DFT results

r2SCAN predicts that an O atom (bonded to 3 In and 1 Zn; 3.48 Å from the defect) at interstitial H (charge -1; as a hydroxyl; nearest metals Zn at 2.4 Å, Ga at 2.6 Å, In at 2.6 Å, In at 2.7 Å and Ga at 2.9 Å) in amorphous InGaZnO4 of low density (5.24 g/cm³) (remark: not checked against measurements; a learned potential made the glass; metals trap two of the electrons, and in HSE06 such forms are almost never as stable as charge +1; without the cell's charged background, about 0.2 eV higher per unit of positive charge; with the core hole its sign may differ) has an initial-state O 1s binding energy relative to the average for oxygen in the defect-free film of -0.20 eV and an initial-state O 1s core-level binding energy shift relative to the same atom in the defect-free structure of -0.01 eV.